Task: estimate the r²SCAN result for ZrTl2Cl4IBr (space group Cm, no. 8) (+4.5% biaxial (001) strain at constant perpendicular cell length).
Answer: average nearest-neighbour interatomic distance 2.736 angstrom, shortest Cl–neighbor distance in the first coordination shell 2.471 angstrom and longest center-to-vertex distance in the Cl coordination polyhedron 2.477 angstrom

Q: What does r²SCAN give for FeB-type titanium monosilicide (space group Pnma, no. 62) (sheared by +2.25% between the [100] and [010] axes)?
A: The average nearest-neighbour interatomic distance is 2.465 angstrom, the shortest Si–neighbor distance in the first coordination shell is 2.384 angstrom and the longest center-to-vertex distance in the Si coordination polyhedron is 2.753 angstrom.

Task: estimate the r²SCAN result for Nb2CSi (space group Pmm2, no. 25) (using the W2CSi cell parameters).
Answer: average nearest-neighbour interatomic distance 2.288 angstrom and average distance from the Nb site to the atoms in its nearest-neighbour shell 2.198 angstrom

Task: estimate the r²SCAN result for ZrSi2N4 (space group R3m, no. 160) (using the ZrGe2N4 cell parameters).
Answer: average nearest-neighbour interatomic distance 1.878 angstrom and average distance from the Si site to the atoms in its nearest-neighbour shell 1.980 angstrom

Task: estimate the r²SCAN result for RbZn4P2Bi (space group R-3m, no. 166) (using the RbCd4P2Bi cell parameters).
Answer: average nearest-neighbour interatomic distance 2.678 angstrom and average distance from the Zn site to the atoms in its nearest-neighbour shell 2.554 angstrom

Q: What does r²SCAN give for InCaGe (space group C2/m, no. 12) (using the SrInGe cell parameters)?
A: The average nearest-neighbour interatomic distance is 2.949 angstrom and the mean distance between the calcium site and the 12 closest atoms is 3.510 angstrom.

Q: What does r²SCAN give for Ag3Pt (space group Pm-3m, no. 221) (ε = +2% along [001], all other strain components zero)?
A: The average nearest-neighbour interatomic distance is 2.865 angstrom, the shortest Pt–neighbor distance in the first coordination shell is 2.865 angstrom and the longest center-to-vertex distance in the Pt coordination polyhedron is 2.893 angstrom.

Task: estimate the r²SCAN result for CaAuAg (space group Imma) (on the lattice of CaRhAg).
Answer: average nearest-neighbour interatomic distance 2.887 angstrom and mean distance between the gold site and the 6 closest atoms 2.736 angstrom